{"formula": "cubic yttrium(III) oxide", "case": "Y-site Sb, Y site surrounded by 6 O atoms averaging 2.28 Å away, m_tot(q = +2) = 0 μB, m_tot(q = +1) = 1 μB", "xc": "HISS", "remark": "one charge is never the lowest (negative U); the host also self-traps holes; such values missed their lab check", "FWHM at 0 K of the luminescence from hole capture by a centre of charge +1 [eV]": 0.75}
{"formula": "hexagonal lanthanum(III) oxide", "sg": "No. 164", "case": "O-site N, spin-polarized, total moment 0 μB at charge state +7 and 1 μB at charge state +6, not the lowest-energy structure but a metastable one at charge state +6", "xc": "DD-r2SCAN", "remark": "it has rearranged away from the named sites; one charge is never the lowest (negative U); an unsure charge correction; the host also self-traps holes; such values missed their lab check", "FWHM at 0 K of the luminescence from hole capture by a centre of charge +6 [eV]": 0.41}
{"formula": "gallium(III) nitride", "case": "complex formed by Ga-site Cd and Ga-site Cd, net magnetization 1 μB (q = -1), 0 μB (q = -2)", "xc": "DD-r2SCAN", "remark": "the pair isn't bound at some charges; such values missed their lab check", "PL band width W(0 K) for electron capture by the -1 state [eV]": 0.38, "FWHM at 0 K of the luminescence from hole capture by a centre of charge -2 [eV]": 0.34}
{"formula": "hafnium zirconate", "sg": "No. 7", "case": "complex formed by O-site C and H in an interstitial position, at an O site coordinated by 2 Hf and 1 Zr (mean distance 2.11 Å), magnetic moment 1 μB in charge state +2 and 0 μB in charge state +1, metastable configuration in charge state +1", "xc": "HSE06", "remark": "it has rearranged away from the named sites; one charge is never the lowest (negative U); such values missed their lab check", "PL band width W(0 K) for electron capture by the +2 state [eV]": 0.55}
{"formula": "bixbyite In2O3", "sg": "Ia-3", "case": "Ag on In's site, on the In site with 6 O neighbours at a mean 2.19 Å, net spin 0 μB at charge 0 and 1 μB at charge -1", "xc": "DD-r2SCAN", "remark": "the host also self-traps holes; such values missed their lab check", "FWHM at 0 K of the luminescence from hole capture by a centre of charge -1 [eV]": 0.47}
{"formula": "zinc-blende GaAs", "sg": "F-43m", "case": "Se on As's site next to interstitial H, net spin 0 μB at charge +2 and 1 μB at charge +1, in a metastable form at charge +1", "xc": "HISS", "remark": "one charge is never the lowest (negative U); the pair isn't bound at some charges; such values missed their lab check", "PL band width W(0 K) for electron capture by the +2 state [eV]": 0.17, "FWHM at 0 K of the luminescence from hole capture by a centre of charge +1 [eV]": 0.23}
{"formula": "zinc-blende SiGe", "sg": "No. 216", "case": "complex formed by Si-site B and a Si vacancy defect, ordered-alloy cell, N↑ − N↓ equivalent to 1 μB with defect charge -2 and 0 μB with defect charge -3", "xc": "HISS", "remark": "the spin is unsure; the same atoms are lower as another defect; a lower electronic state was found; the pair isn't bound at some charges; such values missed their lab check", "FWHM at 0 K of the luminescence from hole capture by a centre of charge -3 [eV]": 0.09}
{"formula": "zinc-blende GaP", "sg": "F-43m", "case": "Rh on Ga's site, net spin 1 μB at charge +1 and 0 μB at charge 0", "xc": "DD-r2SCAN", "remark": "the spin is unsure; a lower electronic state was found; such values missed their lab check", "FWHM at 0 K of the luminescence from hole capture by a centre of charge 0 [eV]": 0.15}
{"formula": "rutile germanium oxide", "sg": "No. 136", "case": "Ge-site Tc, net magnetization 2 μB (q = +1), 3 μB (q = 0)", "xc": "HISS", "remark": "such values missed their lab check", "PL band width W(0 K) for electron capture by the +1 state [eV]": 0.66}
{"formula": "4H-carborundum", "case": "complex formed by Si-site Al and F in an interstitial position, at the h site of Si, total magnetic moment 1 μ_B for q = -1 and 0 μ_B for q = -2", "xc": "HISS", "remark": "one charge is never the lowest (negative U); the pair isn't bound at some charges; such values missed their lab check", "PL band width W(0 K) for electron capture by the -1 state [eV]": 0.61, "FWHM at 0 K of the luminescence from hole capture by a centre of charge -2 [eV]": 0.40}
{"formula": "m-zirconium oxide", "case": "C in an interstitial position, spin-polarized, total moment 0 μB at charge state +4 and 1 μB at charge state +3, not the lowest-energy structure but a metastable one at charge state +3", "xc": "HISS", "remark": "one charge is never the lowest (negative U); such values missed their lab check", "PL band width W(0 K) for electron capture by the +4 state [eV]": 0.51}
{"formula": "α-Al2O3", "sg": "R-3c", "case": "As on Al's site, net spin 0 μB at charge -2 and 1 μB at charge -3", "xc": "DD-r2SCAN", "remark": "one charge is never the lowest (negative U); such values missed their lab check", "FWHM at 0 K of the luminescence from hole capture by a centre of charge -3 [eV]": 0.74}